the gas-phase abstraction Al(CH3CH(CH3)O)(CH3)2 + Br → Al(CH3CH(CH3)O)(CH2)(CH3) + HBr was studied in CCSD(T)//ωB97X-D3(BJ), where its enthalpy change from reactants to products at 298 K equals 46.5 kJ mol⁻¹.